First-principles data

trigonal Rh2Ga2Ge (P-3m1)
functional: GGA-PBEsol
resistivity ρ at 300 K: 30.6 uOhm cm

trigonal SrSbAs (P3m1)
functional: optB88-vdW
ΔHf: -0.68 eV/atom

orthorhombic InGaAl3As5 (Imm2)
functional: HSE06 hybrid DFT
calculated smallest direct gap: 1.864 eV

Cs2RbInI4 (P2/m)
functional: GGA-PBEsol
remark: without LO-TO splitting
ω_max(Γ): 81 cm-1